A (010)-oriented surface of orthorhombic SrFe2ZrO6 (Pmn21) (11.0 Å thick) was studied in DFT (r2SCAN) (remark: not the ground state; doubtful: the result may owe much to the strain of another method's geometry), where its net spin moment equals 0.92 μ_B/atom. hexagonal Ti4CrAlN2 (P-6m2) was studied in PET-OMat-S (machine-learned potential), where its G_VRH equals 38.01 GPa, its VRH-averaged elastic modulus E equals 105.9 GPa, its C11 equals 209.9 GPa, its C12 equals 157.1 GPa, its C13 equals 112.6 GPa and its C33 equals 298.7 GPa. Within DFT (PBEsol), Fe at the Ru position (FeRu) (site 4 of 4) in hexagonal Ru7Ir3 (P-6m2) (doped with 4.76% iron) is found to have an electronic density of states near the Fermi level (within about 0.4 eV) of 0.887 states/eV per atom, a DOS spin polarization near E_F of 1.53 % and a largest on-site spin moment of 1.637 Bohr magnetons. A neutral Na antisite on the K site (NaK) in tetragonal KNaSmNbO5 (P4/nmm) (36-site supercell) was studied in DFT (PBEsol), where its average displacement of first-nearest-neighbor atoms away from the defect site equals -0.345 angstrom and its maximum atomic displacement in the host lattice equals 0.348 angstrom. Within DFT (PBEsol), a (001)-oriented surface of monoclinic AuCuSeS3 (P21/m) (15.3 Å thick) is found to have a surface energy σ of 0.31 J/m^2. Within BEEF-vdW, tetragonal Nb5Mo4Cu (P4/mmm) is found to have an electronic density of states near the Fermi level (within about 0.4 eV) of 0.807 states/eV per atom. Within rev-vdW-DF2, a neutral vacancy on the Mg sublattice (VMg) in Mg2Ni3Si Laves phase (24-site supercell) is found to have an electronic density of states near the Fermi level (within about 0.4 eV) of 0.521 states/eV per atom. Within r2SCAN+D3(BJ)-ATM, the (110) surface of CaHe2ZrF6 (Fm-3m) (9.0 Å film) is found to have a surface energy σ of 0.67 J/m^2.